First-principles data

Formula; Symmetry; Functional; Remark; Energy relative to the composition-weighted average of Au3In2Sb2 and Ag3In2Sb2 in their C2/m forms [meV atom⁻¹]
Ag2AuIn2Sb2; P-1; vdW-DF-C09; doubtful: it includes the strain energy of another functional's geometry; 1.447